Calculated properties

formula & system & functional & remark & quadrupole coupling C_Q of ¹¹⁵In [MHz] & field-gradient asymmetry η \\
\hline
InGaZnO$_{4}$ (amorphous, low density, 5.24 g/cm³) & In atom (bonded to 5 O and 1 H; to 6 O without the defect; 2.29 Å from the defect) at an O vacancy holding two H (charge +2; as one H on metal and a hydroxyl; the missing O was bonded to 2 In and 1 Ga; nearest metals Ga at 1.8 Å, In at 2.3 Å, In at 2.4 Å, Ga at 3.2 Å and In at 3.4 Å) & r2SCAN & such values missed their lab check, which had only other elements; a learned potential made the glass & -149 & 0.38 \\